DFT results

clean W(110) surface versus an a-SiO2 surface with 4.1 OH groups per nm², initial uptake of HfCl4 after the inhibitor acetylacetone (enol) (100 Pa; a full layer wherever it stays), precursor partial pressure 10 Pa
functional: transition-state theory on optB88-vdW//r2SCAN+rVV10 (no better than guessing on published processes)
remark: r2SCAN+rVV10 missed its lab check on sticking probabilities; first steps on ideal surfaces, not a film's selectivity; one patch of a glass that a learned potential made; the limits are for a further step that takes 1 s or no time; the slab has a lower form; this approach missed its lab check on selectivity; uptake on W(110) is rough
lower limit of log10 of the uptake rate on W(110) over that on SiO2 (150 °C): -16.9
lower limit of log10 of the uptake rate on W(110) over that on SiO2 (250 °C): -17.1
lower limit of log10 of the uptake rate on W(110) over that on SiO2 (350 °C): -17.2
upper limit of log10 of the uptake rate on W(110) over that on SiO2 (150 °C): -9.0
upper limit of log10 of the uptake rate on W(110) over that on SiO2 (250 °C): -8.2
upper limit of log10 of the uptake rate on W(110) over that on SiO2 (350 °C): -7.6

OH-terminated amorphous HfO2 (6.7 OH nm⁻²), reaction O-H* + Hf(MeCp)2Me2 → O-Hf(MeCp)Me2* + MeCpH (Hf(MeCp)2Me2 = dimethylbis(methylcyclopentadienyl)hafnium) at a full inhibitor layer of bis(dimethylamino)dimethylsilane (bound by SiMe2(NMe2)2 + H* → SiC4H12N* + C2H7N; 1.7 per nm²), supercell area of 1.19 nm²
functional: ωB97M-V//r2SCAN+rVV10
remark: not checked against measurements; a higher saddle may lie on the way; a surface atom is drawn up, over an unknown barrier; an unconfirmed saddle; crowded by its periodic images; one patch of a glass that a learned potential made
activation barrier (from the adsorbed state): 3.39 eV

isolated neutral He–Zn atom pair, lowest-lying state found, measured from the free-atom dissociation limit
functional: scalar-relativistic LDA
remark: not checked against measurements
interaction energy (2 Å apart): 0.451 eV
interaction energy (2.2 Å apart): 0.238 eV
interaction energy (2.4 Å apart): 0.117 eV
interaction energy (2.6 Å apart): 0.050 eV
interaction energy (2.8 Å apart): 0.015 eV
interaction energy (3 Å apart): -0.001 eV

copper (Fm-3m), cleavage fracture on a (111) plane decorated with S_Cu substitutional defects, Γ_S = 4.52 nm⁻² (1 per 4 primitive 2D cells), cell charge q = 0, cleaved between atomic planes spaced by 2.06 Å
functional: r²SCAN
rigid separation energy (at a rigid opening of 0.25 Å): 0.186 J/m²
rigid separation energy (at a rigid opening of 0.45 Å): 0.475 J/m²
rigid separation energy (at a rigid opening of 0.65 Å): 0.773 J/m²
rigid separation energy (at a rigid opening of 0.9 Å): 1.105 J/m²
rigid separation energy (at a rigid opening of 1.4 Å): 1.578 J/m²
rigid separation energy (at a rigid opening of 2.2 Å): 1.945 J/m²

gaseous SiFI, name: fluoroiodosilylene
functional: PBE0-D3(BJ)//ωB97X-D3(BJ)
vertical ionization energy: 9.52 eV
adiabatic ionization energy: 9.32 eV

aqueous reaction H13FSi9 (SMILES F[Si]12[SiH2][SiH]3[SiH2][SiH]([SiH2][SiH]1[SiH2]3)[SiH2]2) + H2O → H15FOSi9 (SMILES O[Si]1(F)[SiH2][SiH]2[SiH2][SiH2][SiH2][SiH]([SiH2]2)[SiH2]1), 1 molar in pure water, molecules treated as undissociated, explicit solvent omitted
functional: LC-ωPBE-D3(BJ)/SMD//B3LYP-D4
remark: checked against only a few measurements
Gibbs energy of reaction at 25 °C: -65.5 kJ/mol

Ti(CH3)Cl3 + BH3 → TiHCl3 + BH2CH3 (gas-phase ligand exchange)
functional: transition-state theory with Eckart tunneling on ωB97M-V//ωB97X-D3(BJ)
remark: not checked against measurements; part of the path wasn't followed, so the barrier may be higher; overstated, as the saddle lies below the reactants; the pair may be trapped as a complex
log10 of the rate constant in cm³ molecule⁻¹ s⁻¹ (100 °C, high-pressure limit): -13.8
log10 of the rate constant in cm³ molecule⁻¹ s⁻¹ (200 °C, high-pressure limit): -13.5
log10 of the rate constant in cm³ molecule⁻¹ s⁻¹ (300 °C, high-pressure limit): -13.3
log10 of the rate constant in cm³ molecule⁻¹ s⁻¹ (400 °C, high-pressure limit): -13.1

reaction Ru(Me-amd)2* → Ru(Me-amd)* + Me-amd* on Ru(0001), Me-amd: N,N'-dimethylacetamidinate
functional: optB88-vdW//rev-vdW-DF2
remark: this method puts whole depositions too far uphill
reaction energy (each species adsorbed separately): 0.04 eV

a-InGaZnO (In:Ga:Zn = 10:1:1), O atom (bonded to 3 In; 2.87 Å from the defect) at interstitial H (charge +1; as a hydroxyl; nearest metals In at 2.7 Å, In at 2.7 Å, In at 2.8 Å, In at 2.8 Å and In at 2.9 Å)
functional: r²SCAN
remark: such values missed their lab check; a learned potential made the glass
quadrupole coupling C_Q of ¹⁷O: 5.13 MHz
field-gradient asymmetry η: 0.50

zinc-blende GaP (F-43m), H on P's site, neutral, H relaxed off the site, like an interstitial beside a vacancy, 1e20 defects/cm³
functional: PBEsol (partly with r2SCAN force constants) + T-matrix and Boltzmann transport
remark: the same calculation in r2SCAN missed its lab check
lattice thermal conductivity at 200 K: 42.5 W/(m K)
lattice thermal conductivity at 400 K: 24.3 W/(m K)
lattice thermal conductivity at 600 K: 17.7 W/(m K)

zinc-blende Ge0.5Si0.5, platinum replacing silicon, ordered approximant, 1×10²⁶ neutral defects/m³
functional: r2SCAN + T-matrix and Boltzmann transport
remark: this method missed its lab check; rough, as its electronic state depends on the k-points; the real, disordered material conducts heat much less well; rough, as an atom is too loosely held to be harmonic
mean phonon-defect scattering rate from the force-constant change alone (0.5 THz): 2300 ns⁻¹
mean phonon-defect scattering rate from the force-constant change alone (1 THz): 51 ns⁻¹
mean phonon-defect scattering rate from the force-constant change alone (1.5 THz): 36 ns⁻¹
mean phonon-defect scattering rate from the force-constant change alone (2 THz): 33 ns⁻¹
mean phonon-defect scattering rate from the force-constant change alone (3 THz): 73 ns⁻¹
mean phonon-defect scattering rate from the force-constant change alone (4 THz): 80 ns⁻¹

antipolar orthorhombic (Pbca) ZrO2 doped with 6.25 cat.% Ce, epitaxial constraint: polar phase (111), biaxial strain +3%, orientation of lowest energy for this phase, 1 SQS, Zr30Ce2O64
functional: GGA-PBEsol
remark: not checked against measurements
energy relative to the polar Pca21 film: 4.2 meV per formula unit

Al(CH3)2Br/Mo(321) adsorption system
functional: detailed balance with unit sticking on r2SCAN+rVV10//rev-vdW-DF2
remark: the same calculation in rev-vdW-DF2 missed its lab check on binding energies; some starts fell apart, so it may be short-lived
log10 of the desorption rate constant in s⁻¹ (200 °C): -16.0
log10 of the desorption rate constant in s⁻¹ (300 °C): -10.0
log10 of the desorption rate constant in s⁻¹ (400 °C): -5.8

amorphous Al2O3 with a surface OH density of 7.2 nm⁻², C atom (bonded to H and 2 N; one of 2 alike) of intact adsorbed 1,2,4-triazole, coverage 0.90 × 10¹⁴ cm⁻²
functional: PBEsol ΔSCF on r2SCAN+rVV10 geometries
remark: not checked against measurements; one small patch, and a learned potential made the glass; the surface is metastable, as it has a lower form; less sure, as electrons probably drifted into a level that the hole pulls down
core-level C 1s binding-energy shift (relative to C bonded to H and 2 N in gaseous triazole, 1.32 and 1.36 Å from its heavy neighbours): -0.14 eV

bare monoclinic ZrO2(-111), surface Zr atom (bonded to 6 O, and to F of the adsorbate; 1.3 Å below the adsorbate-free surface's top heavy atom; one of 2 alike) beside reacted SiF4 (split into F3Si (on O and Zr) and F (on Zr)), coverage 0.75 per nm²
functional: PBEsol ΔSCF on r2SCAN+rVV10 geometries
remark: its lab check passed, but had no case like this; other products may be lower; less sure for a transition metal in a compound
core-level Zr 3d5/2 binding-energy shift (relative to the substrate's own line): 0.12 eV

Zn3La2Ge6 (Cmcm), r2SCAN-relaxed structure, c < a < b
functional: r²SCAN
product ρλ of resistivity and mean free path (constant mean free path, along a): 32.7 ×10⁻¹⁶ Ω m²
product ρλ of resistivity and mean free path (constant mean free path, along b): 98.8 ×10⁻¹⁶ Ω m²
product ρλ of resistivity and mean free path (constant mean free path, along c): 32.8 ×10⁻¹⁶ Ω m²
product ρλ of resistivity and mean free path (constant mean free path, from the conductivity's mean over directions): 42.1 ×10⁻¹⁶ Ω m²